We ran r2SCAN+D3(BJ) on AsPO2F2 [P1] (remark: doubtful: the cell and its end members may not have kept one structure) and found that its excess enthalpy over a mechanical mixture of Cc AsOF and Cc POF is -19.58 meV/atom.